DFT results

- H-transfer step from adsorbed CHC(O)O to the Ir(100) surface, CHC(O)O* → CC(O)O* + H*: optB88-vdW//rev-vdW-DF2 (remark: the same calculation in rev-vdW-DF2 missed its lab check) energy barrier for the surface reaction from the adsorbed initial state 1.10 eV
- reaction Ru(cymene)(chd)* → Ru(cyclo[CH2CHCHCHCHCH])(cymene)* + H* on Ru(0001) precovered with 7.5 O per nm², 1.59 nm² cell, chd: 1,3-cyclohexadiene, cymene: p-cymene: r2SCAN+rVV10//rev-vdW-DF2 (remark: the same calculation in rev-vdW-DF2 missed its lab check on clean surfaces' barriers; includes a transfer of charge that depends on the cell, and is probably overstated) energy barrier for the surface reaction from the adsorbed initial state 0.52 eV
- reaction Rh(EtCp)(chd)* → Rh(chd)* + (EtCp)* on Rh(211) precovered with 11.2 H per nm², 1.78 nm² cell, chd: 1,3-cyclohexadiene: RPBE//rev-vdW-DF2 (remark: the saddle has no imaginary mode on a rigid slab; an earlier saddle may be higher; the reactant is unbound in this method, so this means little) energy barrier for the surface reaction from the adsorbed initial state 0.24 eV
- the reaction MoO2I2* → MoOI2* + O* on Mo(110) precovered with 14.3 Al per nm², 1.12 nm² cell: rev-vdW-DF2 (remark: this method missed its lab check on clean surfaces' barriers; it may split as it lands) energy barrier for the surface reaction from the adsorbed initial state 0.54 eV
- reaction NiCp(NO)* → Ni(cyclo[CCHCHCHCH])(NO)* + H* on Al/Ni-terminated NiAl(110) precovered with 6.4 CH3 per nm², 0.94 nm² surface supercell: optB88-vdW//rev-vdW-DF2 (remark: the same calculation in rev-vdW-DF2 missed its lab check on clean surfaces' barriers; the layer rearranges into a higher form than its reference, and a lower one may exist) energy barrier for the surface reaction from the adsorbed initial state 2.47 eV, apparent activation energy relative to the gas-phase reactant 0.57 eV, ΔE_TS relative to the clean surface (gas-phase reference for both) 1.14 eV